Simulation summary

gaseous Zr(NMe2)(OH)3, name: (dimethylamido)trihydroxozirconium / ωB97X-D3(BJ) / zero-point energy 3.229 eV
4H-SiC, manganese atom occupying a silicon lattice site, 4H, Si(k) site, charge state -2, 5 unpaired electrons, free-carrier scattering neglected, directionally averaged / r2SCAN + T-matrix and Boltzmann transport (remark: this method missed its lab check on dopants that give free carriers; the defect's scattering is probably a little low; leaves out scattering by the defect's spin or reorientation) / lattice thermal conductivity at 300 K (1e17 defects/cm³) 427 W/(m K) / lattice thermal conductivity at 300 K (1e18 defects/cm³) 415 W/(m K) / lattice thermal conductivity at 300 K (1e19 defects/cm³) 349 W/(m K) / lattice thermal conductivity at 300 K (1e20 defects/cm³) 209 W/(m K) / lattice thermal conductivity at 300 K (1e21 defects/cm³) 96.9 W/(m K)